According to r²SCAN, an O vacancy near the a-Al₂O₃/c-In₂O₃(001) (bixbyite) interface (0.0 Å into the bixbyite In2O3 from interface 1, at a site bonded to 1 Al + 2 In) (remark: one site in one model; shallow levels aren't counted) has a charge state of lowest formation energy with EF at the VBM of In₂O₃ in the bixbyite structure of 2 e and an energetically favoured charge state with the Fermi level at the CB edge of bixbyite-phase In₂O₃ of 0.00 e.